DFT results

[MACE-MPA-0 (machine-learned potential)] Ba₂CuO₃ [Immm, orthorhombic], -1.5% biaxial strain parallel to (001): softest optical mode frequency at q = 0 (negative if unstable) = 87.26 1/cm